Calculated properties

Compound	Space group	Functional	Plasma frequency for light polarized along a [eV]	Plasma frequency ωp along b [eV]	Unscreened plasma frequency along c [eV]	ωp (maximum over directions) [eV]
Li2Pt2Sn	P-1	r²SCAN+rVV10	3.96	3.79	4.00	4.87